First-principles data

Calculations on rhombohedral Au$_3$TaSeS$_3$ (#160) with rSCAN (remark: doubtful: it includes the strain energy of another functional's geometry) yield a mixing energy relative to Au$_3$TaSe$_4$ and Au$_3$TaS$_4$ in the P$\bar{4}$3m structure of -3.508 meV atom⁻¹.